Calculated properties

| crystal | symmetry | case | method | result |
|---|---|---|---|---|
| Fe6TlGe | P4/mmm | - | GGA-PBEsol | volume 12.6 Å³/atom |
| SrCa₅P₃At₃ | Cm, no. 8 | at 6 GPa | HSE | theoretical smallest direct gap 2.461 eV |